First-principles data

transition-state theory on HSE06-D3(BJ)//r2SCAN+rVV10 gives the reaction O-H* + O-Ga(OH)2* → (O)2Ga(OH)* + H2O (condensation; following O-H* + GaMe3 → O-GaMe2* + CH4 and then O-GaMe2* + H2O → O-GaMe(OH)* + CH4 and then O-GaMe(OH)* + H2O → O-Ga(OH)2* + CH4; the grafted Ga is bonded to one O and one OH of the surface) on amorphous SiO2 with a surface OH density of 4.1 nm⁻² (cell area 1.45 nm²) (remark: not checked against measurements; one patch of a glass that a learned potential made; the products lie above the transition state) a decadic logarithm of the unimolecular rate constant in s⁻¹ for barrier crossing at 100 °C of 7.9, a decadic logarithm of the unimolecular rate constant in s⁻¹ for barrier crossing at 200 °C of 8.9, a decadic logarithm of the unimolecular rate constant in s⁻¹ for barrier crossing at 300 °C of 9.5 and a decadic logarithm of the unimolecular rate constant in s⁻¹ for barrier crossing at 400 °C of 9.9.